DFT results

gaseous Ir(CH3CH(CH3)O)Cl2; PBE0-D3(BJ)//ωB97X-D3(BJ) (remark: strong spin-orbit coupling is left out); singlet–triplet gap (E$_T$ − E$_S$): 11.1 kJ mol⁻¹
Si(111):Cl (1 Cl per top Si) after Cl → F exchange at 0.9 sites/nm², recoil ejection of F from the surface, outward normal impulse on the fluorine atom, bound to 1 surface silicon atom and recessed 0.46 Å from the highest atom, 1.15 nm² simulation cell at 0 K; HSE06 on r2SCAN geometries (remark: the same calculation in r2SCAN missed its lab check on differences between elements' cohesive energies); energy cost of removing a neutral fluorine atom with all atomic positions fixed: 5.60 eV
alpha-quartz GeO2 (P3121), V migration by the interstitial mechanism, path: the lowest for long-range travel along one line, charge +2; DD-r2SCAN (remark: a rival form or path lies close; not checked against measurements); pressure derivative of the migration barrier, dE_m/dP: -2.0 Å3
c-BN, beryllium–carbon defect pair (BeB–CB), defect charge 0, Cs point symmetry; HSE06 at r2SCAN's lattice; ⟨d(C–N)⟩ over 4 N neighbors of the defect C: 1.499 Å; ⟨d(Be–N)⟩ over 4 N neighbors of the defect Be: 1.652 Å